## Ca2FeMoO6 (P21/c), (010) surface, 5.5 Å film
HSE06 results
E_vac − E_VBM: 3.78 eV

## CrMoRu6Al4 (Amm2)
r2SCAN results
magnetic moment: 0.16 μB/atom

## W3Mo2S10, neutral S vacancy (site 4 of 5) in a sheet, 30-atom cell
HSE12s results
E_vac − E_VBM: 6.05 eV

## In2AsSb (P1), neutral Sb-site vacancy (site 1 of 2), 32-atom cell
WC results
computed HOMO-LUMO energy gap ΔEHL: 0.000 eV

## HfW3Pd4Si4 (Pm)
PBEsol results
computed E_gap: 0.00 eV

## MgScNi (110) surface (P4/mmm), 4.5 Å film
HSE06 results
WF: 3.52 eV

## Hf2RuSi2 (100) surface (P4/mbm), 9.4 Å film
r2SCAN results
WF: 4.15 eV

## La2Ir4AlSn3 (P-4m2), neutral Sn-site vacancy (5-fold site), 30-atom cell, from the pure elements
PET-MAD-S 1.6 (machine-learned potential) results
defect formation energy: 2.46 eV